Simulation summary

Compound  Space group  Case  Functional  Remark  Total spin moment per cell [μ_B]  Maximum site-projected spin moment [μ_B]
Ba2LaRuO6  P-1  Mn substituting for Ru, 1 in 4  r2SCAN meta-GGA  not the ground state  11  2.698
cubic perovskite SrSiO$_{3}$  -  Er substitutional on Sr (ErSr), 25% Er  DFT (PBEsol)  doubtful  2.386  2.344